Simulation summary

1. 5-atom Cu cluster on Ru(0001), with a full layer of H in fcc hollows, most favorable stacked or standing-up configuration: r2SCAN+rVV10 minimum Cu-Cu interatomic distance in the cluster 2.33 Å, distance to the nearest surface H atom 1.85 Å, cluster net charge from Bader analysis 0.87 e, ms of the cluster (Hirshfeld, net) 0.0 Bohr magnetons, cluster–substrate binding energy excluding the relaxation of the detached cluster (positive = bound) 7.59 eV
2. Cu_5 cluster on α-cristobalite SiO₂(101) (4.9 NH₂/nm²), most favorable stacked or standing-up configuration: r2SCAN+rVV10 (remark: may include a change of the surface itself; the surface is metastable, as it has a lower form) minimum Cu-Cu interatomic distance in the cluster 2.32 Å, distance to the nearest surface N atom 2.01 Å, cluster net charge from Bader analysis -0.14 e, ms of the cluster (Hirshfeld, net) 0.9 Bohr magnetons, cluster–substrate binding energy excluding the relaxation of the detached cluster (positive = bound) 2.86 eV